CaCu3Pt4O12 (Im-3) (transition: Curie) was studied in r2SCAN linear response, where its Weiss constant θ from linear-response Jij equals -36 K. BaMg₂Sb₂ (I4/mmm, no. 139) (compare: structure) was studied in RPBE against the same structure, where its DFT-RPBE total energy minus that of the lower structure reported for this attempt equals 38 meV per atom. Within r2SCAN+rVV10, Ca₃AsHCl₂ (P4/mmm, no. 123) is found to have an E_form of -1.78 eV atom⁻¹. Within r2SCAN, U₄BeSi₃ (Pmmn, no. 59) is found to have a volume per atom of 17.8 Å^3/atom. Within r2SCAN, Lu₂Au₂In (P4/mbm, no. 127) is found to have a total magnetic moment per atom of 0.00 μB/atom. rhodochrosite (MnCO3) (R-3c) was studied in r2SCAN with spin-orbit coupling in second variation, where its μ_orb of the most magnetic atom (r2SCAN) equals 0.000 μ_B. Within r2SCAN+rVV10, Cs₂MnF₆ (cesium hexafluoromanganate(IV)) (Fm3̄m, no. 225) is found to have a calculated smallest direct gap of 3.76 eV. Within r2SCAN+rVV10, B₂O₃ (boron trioxide) (Cm, no. 8) (spin-unpolarized) is found to have an E_form of -2.53 eV atom⁻¹. As measured, B2O3 (phase not stated) has a formation enthalpy of -1272.8 kJ/mol (298 K, crystalline). Within PBE, LiBaSb (P6₃/mmc, no. 194) is found to have a crystallographic density Dx of 4.59 g/cm^3, an energy above the lowest-energy combination of other phases of -89 meV per atom and a cohesive energy per atom of 3.03 eV atom⁻¹. Within r2SCAN, Au₃Zn (I4/mcm, no. 140) is found to have a shear modulus μ of 13 GPa and a Young's modulus E of 39 GPa. NaCa₂Al₃Si₃ (P6̄2m, no. 189) was studied in r2SCAN, where its B0 equals 54 GPa. double perovskite Ba₂CaOsO₆ was studied in HSE06, where its calculated energy band gap equals 0.79 eV. Within r2SCAN+rVV10, Na₅Cu₃Au₂O₁₀ (C2/m, no. 12) is found to have a crystallographic density Dx of 5.94 g/cm^3. Within r2SCAN, LaCoAl₄ (Pmma, no. 51) is found to have a B0 of 90 GPa. SrRhF₇ (C2/m, no. 12) was studied in r2SCAN, where its volume per atom equals 15.4 Å^3/atom. Within r2SCAN+U, KCr2F6 (Cm) is found to have an E_form of -2.96 eV atom⁻¹.